{"formula": "MgTl2Se4", "sg": "P-42m", "xc": "MS2", "CBM effective mass [m0]": 0.10}
{"formula": "Na₆OSe₂", "sg": "P3̄m1, No. 164", "xc": "PBEsol+D3(BJ)", "CBM effective mass [m0]": 0.20}
{"formula": "Na2TlBiI4Br2", "sg": "P1", "xc": "r2SCAN+D4", "remark": "doubtful", "CBM effective mass [m0]": 0.87}
{"formula": "scandium vanadate", "sg": "P2/c, No. 13", "xc": "DFT-r2SCAN", "CBM effective mass [m0]": 3.31}